DFT results

| Formula | Space group | System | Method | Remark | Result |
|---|---|---|---|---|---|
| trigonal Al3Ni2 | P-3m1, trigonal | vacancy-assisted Cd migration, substitutional on the Al site, paired with V_Al | optB86b-vdW on r2SCAN geometries | not checked against measurements; the host rearranges differently round the pair and the lone vacancy; in the lowest pair an atom of Ni has filled the Al vacancy and left its own site empty | solute–vacancy binding energy (positive = attractive) 0.40 eV |
| Ga-Zn-O in the amorphous phase (Ga:Zn at. ratio 1:5) | - | Zn atom (bonded to 4 O at 1.94 to 2.06 Å), quenched sample no. 7, free of defects | r2SCAN | such values missed their lab check; a learned potential made the glass | C_Q(⁶⁷Zn) -15.0 MHz; quadrupole asymmetry parameter η 0.75 |